Calculated properties

PBEsol on HSE06 geometries predicts that a Be substitutional on B (Be_B) in h-boron nitride (expt. lattice, defect charge 0, total spin 1/2, symmetry ≈ C2v) has a summed spin population Σρ(B) of -0.01 electrons, a summed spin population Σρ(Be) of 0.00 electrons and a summed spin population Σρ(N) of 1.01 electrons.